TeOF2 (P41, No. 76), gap: HSE06, wavelength: 589, thickness: 500 | r²SCAN+rVV10 with independent particles and HSE06's gap, at 589 nm | n at 589 nm (for ħω < direct E_g): 1.85 | optical birefringence at λ = 589 nm (provided ħω is below the direct bandgap): 0.014
barium nitride hydride (R-3m, No. 166), gap: HSE06, wavelength: 589, thickness: 500 | r²SCAN+rVV10 with independent particles and HSE06's gap, at 589 nm | n at 589 nm (for ħω < direct E_g): 2.74 | optical birefringence at λ = 589 nm (provided ħω is below the direct bandgap): 0.009